First-principles data

We ran RPBE//rev-vdW-DF2 on cyclo[C(CH(CH<sub>3</sub>)<sub>2</sub>)CH<sub>2</sub>CH<sub>2</sub>CH(CH<sub>3</sub>)CH<sub>2</sub>CH<sub>2</sub>] adsorbate on the (10-11) surface of ruthenium (remark: the same calculation in rev-vdW-DF2 missed its lab check) and found that its formation energy (against CH4(g) and H2(g)) is 9.40 eV.
We ran transition-state theory on r²SCAN+rVV10 (no better than guessing on published processes) on the initial uptake of (cyclopentadienyl)tris(dimethylamido)hafnium with no inhibitor on clean Cu(111) vs. amorphous Ta<sub>2</sub>O<sub>5</sub> with 4.7 OH/nm² (precursor at 10 Pa) (remark: this method missed its lab check on sticking probabilities; first steps on ideal surfaces, not a film's selectivity; one patch of a glass that a learned potential made; the slab has a lower form; this approach missed its lab check on selectivity; uptake on Cu(111) may be too high; uptake on Ta2O5 may be too high) and found that its log10 of the uptake rate on Cu(111) over that on Ta2O5 (150 °C) is 0.0, its log10 of the uptake rate on Cu(111) over that on Ta2O5 (250 °C) is -0.1 and its log10 of the uptake rate on Cu(111) over that on Ta2O5 (350 °C) is -0.8.